Computed values

When B4NiTm (space group Pbam, no. 55) is calculated with r2SCAN, the density is 8.04 g/cm3, the E_hull (compound itself excluded from the hull) is 24 meV/atom and the N(E_F) is 0.29 per eV per atom.
When As4CaRh6 (space group P-6m2, no. 187) is calculated with r2SCAN, the density is 9.31 g/cm3, the E_hull (compound itself excluded from the hull) is 0 meV/atom, the E_coh per atom is 4.91 eV/atom and the N(E_F) is 0.47 per eV per atom.
When Nb2Ru3Sn2 (space group R3m, no. 160) is calculated with r2SCAN, the cell volume per atom is 17.5 Å³ per atom.
We ran r2SCAN on Gd3O36ScTa12 (space group Cm, no. 8) and found that its K_0 is 139 GPa.
When the (010) Ga2Mn2Sn surface (space group C2/m, no. 12) is calculated with r2SCAN, the workfunction is 4.38 eV.
We ran r2SCAN+rVV10 on Cs2F6NaRh (space group Fm-3m, no. 225) and found that its K_0 is 48 GPa.
We ran HSE06 on Rb2Sn2O3 (space group R-3m) and found that its calculated smallest valence-to-conduction band separation at the same k-point is 1.66 eV.
We ran r2SCAN on B2MgNb5 (space group I4/mcm, no. 140) and found that its magnetic moment per atom is 0.00 μB per atom.
We ran r2SCAN on the (010) Ca2Ga5Rh3 surface (space group Ibam, no. 72) and found that its γ_surf is 1.02 J m-2.
We ran G₀W₀@r2SCAN on sanbornite (BaO5Si2) and found that its calculated difference between the direct and fundamental G0W0 band gaps without excitonic effects is 0.17 eV.
We ran r2SCAN on S4SbY6 (space group Cmcm, no. 63) and found that its elongation of the equilibrium crystal habit is 1.13, its flatness of the minimum-surface-energy crystal shape is 1.079, its dominant facet family's share of the equilibrium crystal shape (ECS) area is 50 %, its area-weighted mean surface energy from the Wulff construction is 0.83 J m-2, its energy of formation of a 5 nm nanocrystal is -1.742 eV/atom and its sphericity of the equilibrium crystal shape is 0.87.
When the (103) N2ScTi2 surface (space group Immm, no. 71) is calculated with r2SCAN (remark: on (103), N next to Sc, H to Sc and Ti), the kinetic barrier to dissociation of surface-bound NH3 with the r2SCAN meta-GGA is 0.75 eV and the E_TS(NH3 dissociation, r²SCAN) is -0.056 eV.